According to ωB97X-D3(BJ), the gas-phase adduct of WOF4 with PH3 preceding protonolysis to WO(PH2)F3 and HF (spin multiplicity 1) has an entropy at 298 K and 1 bar relative to the separated reactants of -138.7 J/(mol K) and a total Hirshfeld charge on the first reactant's atoms of -0.23 e. At the ωB97X-D3(BJ) level, the reactant complex of the gas-phase oxidative addition Rh(EtCp)(CO) + PH3 → RhH(EtCp)(PH2)(CO) (spin multiplicity 1) shows an entropy at 298 K and 1 bar relative to the separated reactants of -157.4 J/(mol K) and a total Hirshfeld charge on the first reactant's atoms of -0.11 e.